{"compound": "interstitial H in amorphous In-Ga-Zn oxide (In:Ga:Zn = 4:2:3)", "system": "charge -1, with H bonded to In at 1.77 Å, In at 2.18 Å, and 2.38 Å from the nearest O", "method": "DFT (r2SCAN)", "remark": "a learned potential made the glass; this method's wavenumbers just missed their lab check", "highest harmonic wavenumber of H [cm-1]": 1558, "Bader charge of H [e]": -0.43}
{"compound": "reaction Pt(CH3)2(CO)2(g) + SiH4(g) → PtSi(s) + 2 CO(g) + 2 H2(g) + 2 CH3(g)", "method": "CCSD(T) with measured sublimation enthalpies and rev-vdW-DF2's formation energy of the solid", "reaction enthalpy at 298 K [eV]": 1.51}